Calculated properties

Formula	Space group	Theory	Result
Ag2AuSnS4	I-42m	r²SCAN	density of states at the Fermi energy 0.71 per eV per atom
CaNi4Ag	F-43m	r²SCAN	dNN(Ni–Ni) 2.44 Å; first-neighbor distance r(Ni–Ag) 2.87 Å; first-neighbor distance r(Ca–Ni) 2.88 Å
Ba3Al2Bi4	C2/c	r²SCAN+rVV10	occupied Bi 6p band center relative to the valence band maximum -1.91 eV
VNi9Sb2	P4/mmm	r²SCAN	vanadium 3d density of states at the Fermi energy per eV per vanadium atom 0.85; nickel 3d density of states at the Fermi energy per eV per nickel atom 0.55; antimony 5s density of states at the Fermi energy per eV per antimony atom 0.017; antimony 5p density of states at the Fermi energy per eV per antimony atom 0.44